Simulation summary

DFT-LDA gives a Sb-for-Te substitution (next to 6 Pb) in trigonal CdPb2SeTe2 [P3m1, trigonal] (on 1 of 8 sublattice sites) a calculated gap between filled and empty levels of 0.000 eV.
r2SCAN meta-GGA gives a neutral In vacancy (site 2 of 6) in In6P2AsSb3 [Pmm2] (24-atom cell) a calculated gap between filled and empty levels of 0.000 eV.